Simulation summary

r²SCAN+rVV10 gives Sr5N2S2 (space group C2/m, No. 12) an E_form of -1.45 eV/atom.